{"formula": "AlNi", "sg": "Pm-3m", "case": "[001]-oriented step edge on the (110) face, unreconstructed single-layer step, vicinal (320) surface, terrace width 10.1 Å, second most stable edge termination in PBEsol at mid-range chemical potentials, lowest-coordinated atom Ni (CN 8), deficit of 0.5 Al atoms per period relative to bulk and terraces", "xc": "LDA on rescaled PBEsol geometries", "remark": "such dipoles came out smaller than the few measured ones", "step-induced dipole moment μ per edge repeat (μ > 0 lowers the work function) [D]": 0.076}
{"formula": "TiN", "sg": "Fm-3m", "case": "triangular-microfaceted close-packed step (B step) between N-terminated (111) terraces, unreconstructed single-layer step, vicinal (221) surface, terrace width 8.6 Å, second most stable edge termination in PBEsol at mid-range chemical potentials, lowest-coordinated atom N (CN 2), 0.33 excess N atoms per period relative to bulk and terraces", "xc": "RPBE on rescaled PBEsol geometries", "remark": "such dipoles came out smaller than the few measured ones", "step-induced dipole moment μ per edge repeat (μ > 0 lowers the work function) [D]": -0.214}
{"formula": "Ta", "sg": "Im-3m", "case": "[1-11]-oriented step edge on the (110) face, one atomic layer in height, derived from (3 2 -1) without reconstruction, steps separated by terraces of width 6.7 Å", "xc": "LDA on rescaled PBEsol geometries", "remark": "such dipoles came out smaller than the few measured ones", "step-induced dipole moment μ per edge repeat (μ > 0 lowers the work function) [D]": 0.302}
{"formula": "AlRu", "sg": "Pm-3m", "case": "[1-10]-oriented step edge on the (110) face, stepped (2 2 -1) surface, 6.0 Å terraces separated by unreconstructed monolayer-high steps, edge termination favored by PBEsol at the middle of the chemical potential range, least coordinated site Al with 7 neighbors, 0.5 Al atoms per period above the bulk-plus-terrace count", "xc": "r2SCAN+rVV10 on rescaled PBEsol geometries", "remark": "such dipoles came out smaller than the few measured ones", "step-induced dipole moment μ per edge repeat (μ > 0 lowers the work function) [D]": 0.087}